Computed values

Crystal & System & Functional & Remark & Result \\
\hline
tetragonal ZrO$_2$ & Ga$_\text{Zr}$ & DFT-r2SCAN & - & Q$_{Bader}$(Ga), q = +1 2.02 e; Q$_{Bader}$(Ga), q = -1 1.98 e; Q$_{Bader}$(Ga), q = -3 0.94 e \\
Si-I & Al$_\text{Si}$–V$_\text{Si}$, charge -2, spin 1/2, about C2h symmetry, nucleus: Si with 4 Si at 2.35 to 2.36 Å, 3.98 Å from the atom with the most spin, mean of 4 alike & PBEsol on HSE06 geometries & - & integrated spin magnetization in the atom's Voronoi volume 0.015 electrons \\
amorphous mixed oxide of indium, gallium and zinc in the atomic proportions 1:3:6 & Zn atom (bonded to 3 O and 1 H; to 4 O without the defect; 1.93 Å from the defect) at an O vacancy holding one H (charge -1; as H on metal; the missing O was bonded to 2 In, 1 Ga and 1 Zn; nearest metals In at 2.0 Å, Zn at 2.0 Å, Ga at 2.5 Å, In at 2.6 Å and Zn at 3.1 Å) & DFT-r2SCAN & such values missed their lab check; a learned potential made the glass; the structure isn't a minimum in HSE06; metals trap two of the electrons, and in HSE06 such forms are almost never as stable as charge +1; includes a lasting rearrangement of the glass & QCC C_Q for Zn-67 42.0 MHz; EFG asymmetry parameter η 0.23 \\
uncovered (110) face of molybdenum & P atom (bonded to 4 Mo of the surface) of reacted PCl3 (split into P (on Mo) and 3 × Cl (on Mo)), at a coverage of 0.89/nm² & RPBE ΔSCF on r2SCAN+rVV10 geometries & not checked against measurements; other products may be lower & ΔBE(P 2p3/2) vs. P bonded to 3 Cl in gas-phase PCl$_3$, after adding the work function Φ of the adsorbate-free surface -7.11 eV \\
InCl$_3$ + Al(C$_2$H$_5$)$_3$ → In(C$_2$H$_5$)Cl$_2$ + Al(C$_2$H$_5$)$_2$Cl (gas-phase ligand exchange) & - & r2SCAN-D4//ωB97X-D3(BJ) & not checked against measurements; the saddle lies below the separated products; part of the path wasn't followed, so the barrier may be higher & Δ‡H at 298 K referenced to the separated reactants (singlet reaction path) -120.7 kJ/mol \\
amorphous Si$_{40}$C$_{44}$H$_{60}$ (SiC:H, [H] = 42 at.%) & one NO molecule & transition-state theory on rev-vdW-DF2 on r2SCAN+rVV10 geometries & not checked against measurements; the glass is a bond-switching model; the search can miss sites where the gas takes an electron or reacts; for the intact gas, which may also react with the glass; uncertain by an order of magnitude or more; a real film may be far more permeable; in some cells the gas is partly an ion, which semilocal DFT favours, or the barrier is only a lower bound for its path, or a lower path may be missing, or what the saddle joins is unconfirmed, or the top is approximate, as no saddle converged & 5-cell median of log₁₀ permeability at 25 °C in the dilute limit, with permeability in mol·m/(m²·s·Pa) -37.6; 5-cell median of log₁₀ permeability at 200 °C in the dilute limit, with permeability in mol·m/(m²·s·Pa) -29.6; 5-cell median of log₁₀ permeability at 400 °C in the dilute limit, with permeability in mol·m/(m²·s·Pa) -25.5 \\
Al-doped monoclinic Hf$_{0.5}$Zr$_{0.5}$O$_2$ (P21/c) with Al on 6.25% of cation sites and charge-compensating vacancies on 1.56% of O sites & relaxed lattice parameters and positions (zero stress), one Hf$_{15}$Zr$_{15}$Al$_2$O$_{63}$ SQS, no configurational averaging & DFT-HSE06 & not checked against measurements & shortest cell edge in the pseudocubic setting 5.133 angstrom; length of the middle pseudocubic axis 5.149 angstrom; largest of the three pseudocubic cell lengths 5.309 angstrom \\
clean AlN(10-10) & band of the bend of NH bonded to three Al (2 modes per cell) at the reacting site after the step N2H4(g) → N2H3* + H* (at two bonded surface atoms (bare Al and bare N)), 1.2 nm² per periodic cell & DFT-PBEsol & the product may have lower forms & intensity-weighted average harmonic wavenumber 852 cm-1 \\